Computed values

Within r2SCAN+rVV10, cubic AgPd<sub>2</sub>As [Fm-3m] is found to have a calculated energy band gap of 0.00 eV. orthorhombic Pt<sub>3</sub>FeB<sub>2</sub> [Fmm2] (lattice parameters set to FeNi<sub>3</sub>B<sub>2</sub> values) was studied in HSE, where its calculated energy band gap equals 0.00 eV.